First-principles data

Within r²SCAN+SOC, MnFeAl (space group P4/nmm) is found to have a m_orb(Mn) for M ∥ c of 0.009 μ_B, a m_orb(Fe) for M ∥ c of 0.056 μ_B, a m_orb(Al) for M ∥ c of -0.001 μ_B, a μ_orb of Mn (spins ∥ a) of 0.017 μ_B, a μ_orb of Fe (spins ∥ a) of 0.057 μ_B and a μ_orb of Al (spins ∥ a) of -0.002 μ_B.